Calculated properties

Task: estimate the RPBE//r²SCAN+rVV10 result for the reaction H2O → OH* + H* (dissociative adsorption) on bare monoclinic HfO2(-111) (1.31 nm² cell) (remark: r2SCAN+rVV10 missed its lab check on barriers; a lower path may exist).
Answer: intrinsic activation energy (adsorbed state to transition state) 0.26 eV, ΔE‡ relative to separated reactants -0.42 eV and reverse activation barrier E_a,r 0.34 eV

Q: What does TASK give for interstitial H near the interface of HfO2/SiO2 on Si(001) (2.0 Å into the amorphous HfO2 from interface 3, the second interface of SiO2 with HfO2, bonded to 1 O at charge +1, bonded to 2 Hf at charge -1) (remark: one site in one model; shallow levels aren't counted; its depth differs with its charge)?
A: The equilibrium charge state for any Fermi level position in the Si gap is -1 e.